DFT results

TiNb3Al8 in Cm, monoclinic; MS-PBEl (remark: doubtful: it includes the strain energy of another functional's geometry); excess enthalpy over a mechanical mixture of Cmmm TiAl2 and Cmmm NbAl2 -2.427 meV per atom